Compound	Space group	Functional	Result
LiCr2O4	Pmn2_1	r2SCAN+U	mass per unit volume 4.37 g/cc; energy above the convex hull of competing phases 15 meV atom⁻¹; D(E_F) 0.26 per eV per atom
Y2CF2	P-3m1	GGA-PBE	mass per unit volume 5.04 g/cc; energy above the convex hull of competing phases -81 meV atom⁻¹; cohesive energy of the solid 6.14 eV per atom
Ba2Cr2N5	C2/c	r²SCAN	mass per unit volume 5.19 g/cc; energy above the convex hull of competing phases -11 meV atom⁻¹; cohesive energy of the solid 4.79 eV per atom; D(E_F) 0.20 per eV per atom
L21 Cu2TiIn	-	GGA-PBE	mass per unit volume 7.84 g/cc; energy above the convex hull of competing phases -4 meV atom⁻¹; cohesive energy of the solid 3.78 eV per atom; D(E_F) 0.50 per eV per atom